We ran revPBE+D3 on the (010) surface plane of monoclinic GeSi₂N₄ (P2₁/m) (7.4 Å thin film) and found that its ionization potential is 5.60 eV.

We ran PBE on monoclinic Sc₂AlN₃ (C2/m) (remark: doubtful) and found that its static dielectric constant is 169.6.

When the (100) surface plane of orthorhombic ordered Sr₂Mg₀.₅Zn₀.₅N₂ (Cmmm) (5.4 Å thin film) is calculated with r2SCAN, the ionization potential is 3.00 eV.

When the (010) surface plane of monoclinic In₂Al₂N₃P (Cm) (3.5 Å thin film) is calculated with PBEsol, the ionization potential is 5.76 eV.

We ran PBEsol on the (11-20) surface plane of trigonal ordered Hg₀.₅Zn₀.₅S (P3m1) (5.9 Å thin film) and found that its mean distance to the nearest neighbour is 2.323 Å, its distance between the film's outermost nuclei is 4.433 Å and its shortest distance between two atoms is 2.243 Å.

We ran PBEsol on monoclinic Na₂Ag₃Cl₅ (C2/m) (remark: without LO-TO splitting) and found that its highest zone-center phonon frequency is 198 cm⁻¹.

We ran PBE on a Tiᵢ⁰ center in monoclinic ordered Hf₀.₂₅Zr₀.₂₅Ti₀.₅O₂ (Pm) (24-atom cell, μ_i = μ_i(pure element)) and found that its formation energy is 1.50 eV.

When trigonal ordered SnS₁.₅Te₀.₅ (P3m1) is calculated with PBE+D3(BJ), the lattice constant a is 3.753 Å and the lattice constant c is 11.99 Å.

When triclinic YInSiGeO₇ (P1) is calculated with MACE-MPA-0 (machine-learned potential), the bulk modulus is 126 GPa.

When a Ge_Al center (site 2 of 4) in monoclinic YGaAl₄N₆ (Cm) (sublattice concentration 1/8) is calculated with PBE, the lattice constant a is 17.16 Å, the lattice constant b is 3.272 Å, the lattice constant c is 5.219 Å, the mean distance from the doped site to its 4 nearest neighbours is 2.085 Å and the change in volume per atom is 2.228 %.

We ran PBEsol on the (110) surface plane of inverse Heusler Mn₂RuSi (8.1 Å thin film) (remark: doubtful) and found that its density of states within about 0.2 eV of the Fermi level is 0.922 states/eV per atom, its spin polarisation near the Fermi level is 16.38 % and its largest spin moment on one atom is 2.659 μB.

We ran PBE+D3(BJ) on a N_S center (site 2 of 3) in trigonal SnSSe (P3m1) (sublattice concentration 1/12) and found that its lattice constant a is 3.745 Å, its lattice constant c is 17.66 Å, its mean distance from the doped site to its 3 nearest neighbours is 2.240 Å and its change in volume per atom is -1.699 %.

When hexagonal TaWCo₄ (P-6m2) is calculated with PBEsol, the lattice constant a is 4.655 Å and the lattice constant c is 7.598 Å.

We ran LDA on an As_O center in rhombohedral ordered Sr₀.₅Ca₀.₅O (R-3m) (sublattice concentration 1/14) and found that its net spin moment of the cell is 0.967 μB and its largest spin moment on one atom is 0.309 μB.

When the (110) surface plane of tetragonal Ti₂AgCu (P4mm) (8.9 Å thin film) is calculated with PBEsol, the work function is 4.39 eV.

We ran MS2 on a Va_O⁰ center in ferroelectric LiTaO₃ (R3c) (40-atom cell, μ_i = μ_i(pure element)) (remark: doubtful: it includes the strain energy of another functional's geometry) and found that its formation energy is 6.65 eV.

When a neutral I vacancy (next to 1 Ag and 3 Cu) in AgCuI2 (P3m1) (36-atom cell) is calculated with r²SCAN+rVV10, the theoretical widest gap near the Fermi level is 0.765 eV and the theoretical gap between filled and empty levels is 0.000 eV.

When monoclinic BiSbSe₃ (C2/m) is calculated with HSE06 (remark: doubtful: the step to a band edge, which was taken from another method's bands, may not hold here), the theoretical smallest direct gap is 0.521 eV.

When an Al_Si center in B20 CoSi (P2₁3) (sublattice concentration 1/16) is calculated with PBE (remark: doubtful), the net spin moment of the cell is 0.355 μB and the largest spin moment on one atom is 0.031 μB.

When the (110) surface plane of B2 W₀.₅Mo₀.₅ (17.9 Å thin film) is calculated with PET-MAD-S 1.6 (machine-learned potential), the surface energy is 3.23 J/m².

When a Si_N center (next to 2 In and 4 Sc) in orthorhombic YSc₂In₂N₅ (Immm) (4% Si-doped) is calculated with PBE0 (remark: doubtful), the theoretical widest gap near the Fermi level is 1.495 eV.

We ran revPBE+D3(BJ) on a Va_La⁰ center in orthorhombic LaTeCl (Pnma) (24 atoms/cell) (remark: doubtful) and found that its net spin moment of the cell is 1.091 μB.

We ran r²SCAN+rVV10 on As substituting for S in Pt2SSe2Te (P3m1) (1 in 4) and found that its density of states within about 0.4 eV of the Fermi level is 0.237 states/eV per atom.

When the (11-20) surface of HfN (P63mc) (6.9 Å film) is calculated with PBEsol, the work function is 3.75 eV. As measured, HfN (Fm-3m) has a work function of 3.7 eV.